First-principles data

When an O atom (bonded to 3 In and 1 Zn; 2.85 Å from the defect) at interstitial H (charge +1; as a hydroxyl; nearest metals In at 2.4 Å, In at 2.6 Å, Zn at 2.8 Å, Zn at 2.8 Å and Ga at 2.8 Å) in a-InGaZnO4 obtained at a quenching rate of 270 K ps⁻¹ is calculated with r²SCAN (remark: such values missed their lab check; a learned potential made the glass), the ¹⁷O C_Q is 3.89 MHz and the electric field gradient asymmetry parameter is 0.12.